Computed values

Compound	Symmetry	System	Method	Result
orthorhombic FeSe	Cmme, No. 67	+1.5% (001) biaxial strain	r2SCAN+rVV10	largest atomic spin magnetic moment 2.937 Bohr magnetons
iron manganese vanadium oxide (FeMnVO6)	P42nm, No. 102	-	r2SCAN meta-GGA	largest atomic spin magnetic moment 4.030 Bohr magnetons
tin vanadium molybdenum selenide (SnVMoSe6)	P3m1, No. 156	-	DFT-LDA	largest atomic spin magnetic moment 1.018 Bohr magnetons
normal spinel CoGa2O4	-	uniaxially strained by +2% along [110]	TASK	largest atomic spin magnetic moment 2.634 Bohr magnetons
NaCrO2	C2/m	-	AM05	largest atomic spin magnetic moment 2.725 Bohr magnetons
F9Fe2O3V2	P1, No. 1	-	PBE+U	largest atomic spin magnetic moment 4.290 Bohr magnetons
intermetallic La2MnGa10	I4/mmm, No. 139	-	DFT (PBE)	largest atomic spin magnetic moment 2.660 Bohr magnetons
intermetallic Pt2MnGa	Fm-3m, No. 225	in the unit cell of Co2MnGa	DFT (PBEsol)	largest atomic spin magnetic moment 3.048 Bohr magnetons
LaBiFe2O6	R3	+1.6% biaxial strain in the (0001) plane	r2SCAN meta-GGA	largest atomic spin magnetic moment 3.940 Bohr magnetons; energy relative to the unstrained structure 6.660 meV/atom; mean in-plane stress σ_∥ (positive = tensile) 5.284 GPa
Mn2SnMoO7	Cm	-2% biaxial strain in the (001) plane	DFT-LDA	largest atomic spin magnetic moment 4.172 Bohr magnetons; energy relative to the unstrained structure 6.199 meV/atom; mean in-plane stress σ_∥ (positive = tensile) -3.422 GPa
GeLa2NiO6	R-3, No. 148	-	PBE+U	largest atomic spin magnetic moment 1.780 Bohr magnetons
cadmium cobalt oxide (CdCo4O5)	I-4m2, No. 119	-	HSEsol	largest atomic spin magnetic moment 2.671 Bohr magnetons